DFT results

ωB97X-D3(BJ) gives the transition state of the gas-phase ligand exchange Cu(iPr-amd) + BH3 → CuH + BH2N(C(CH3)(NCH(CH3)2))(CH(CH3)2) (singlet path, step 2 of 2; iPr-amd: N,N'-diisopropylacetamidinate) a r_B–N (bond formed during the reaction) of 1.49 Å and a B-N MBO (bond formed on reaction) of 0.96.